Simulation summary

- (11-20)-oriented La4N2O surface (R-3m), 7.2 Å thin film: vdW-DF-cx density of states N(E) averaged over approximately EF ± 0.2 eV 0.680 states/eV per atom
- 6H-silicon carbide, point defect Pd_Si (site 3 of 3), 1/24 substitution: r²SCAN+rVV10 substitution energy E_sub 5.2 eV
- Nb3AsTe3 (P6_3/m), point defect Sn_As, 1/6 substitution: HSE06 density of states N(E) averaged over approximately EF ± 0.4 eV 0.300 states/eV per atom
- (10-10)-oriented Sr2Mg6Sn3 surface (P-62m), 22.4 Å thin film: r²SCAN+rVV10 density of states N(E) averaged over approximately EF ± 0.2 eV 0.267 states/eV per atom
- Fe2Ni3Al3 (Amm2): LDA (remark: doubtful) Poisson's ratio νH in the Hill approximation 0.383, isotropic aggregate VP 6.157 km/s, S-wave velocity of the polycrystalline material 2.678 km/s, Debye temperature from elastic constants 404.4 K
- TaPdNiTe3 (P2_1/m), ultrathin sheet, 1-layer: N12 density of states N(E) averaged over approximately EF ± 0.2 eV 0.347 states/eV per atom
- (1 1 0)-oriented SrZnSn2 surface (P2_1/m), 9.8 Å thin film: HISS (remark: doubtful: the cells may differ in a second way, such as a distortion that only some of them made, so their differences needn't come from the stated change) density of states N(E) averaged over approximately EF ± 0.2 eV 0.281 states/eV per atom
- Ba2LaTaO6 (C2/m), point defect As_O (4-fold site), 1/24 substitution: r²SCAN+rVV10 (remark: doubtful) calculated largest gap near EF 1.177 eV